Computed values

1. Si2H6/iPr-amd-covered CoSi2(111) (Si-terminated, 1.3 iPr-amd/nm²), 1.49 nm² cell, iPr-amd: N,N'-diisopropylacetamidinate: rev-vdW-DF2 r_max(Si–H), adsorbate-internal bonds 1.50 Å, r(Si–Si) within the adsorbate 2.35 Å